Calculated properties

With WC, we obtain for Ag5In3 (space group P3m1) a N(E) within ~0.4 eV of EF of 0.326 states/eV per atom.
With DFT-PBEsol, we obtain for Ag substituting for Mn in rock-salt MnN (space group Fm-3m) (1 in 16) (remark: not the ground state) a N(E) within ~0.4 eV of EF of 0.615 states/eV per atom, a degree of spin polarisation around EF of -13.04 %, a net spin magnetic moment per cell of 41.02 μB and a largest atomic spin magnetic moment of 2.537 μB.
With DFT-HSE06, we obtain for neutral antisite Cu on the Ti sublattice (next to 4 Cu and 8 Ti) in Ti₃Cu (space group P4/mmm) (32-atom cell) (remark: doubtful: the average over energy may be far from the value at the Fermi level itself, and can even change the other way) a N(E) within ~0.4 eV of EF of 0.683 states/eV per atom.
Calculations on LaZr₁₅Si₈ (space group Imm2) with rev-vdW-DF2 yield a N(E) within ~0.4 eV of EF of 0.681 states/eV per atom.